Computed values

monoclinic IrCu2 [C2/m] by DFT-r2SCAN -> average partial charge on iridium by Bader partitioning -0.27 e, average partial charge on copper by Bader partitioning 0.14 e
monoclinic Ac(OH)2Cl [P21/m] by DFT-r2SCAN -> average partial charge on actinium by Bader partitioning 2.35 e, average partial charge on oxygen by Bader partitioning -1.34 e, average partial charge on hydrogen by Bader partitioning 0.57 e, average partial charge on chlorine by Bader partitioning -0.80 e